Simulation summary

crystal, space group, functional, average DOS within approximately ±0.2 eV of the Fermi level [states/eV per atom], spin polarization P close to the Fermi level [%], highest spin magnetic moment among all atomic sites [μB]
MnCo₂Sn₃, No. 65, r²SCAN+rVV10, 0.582, -2.81, 3.380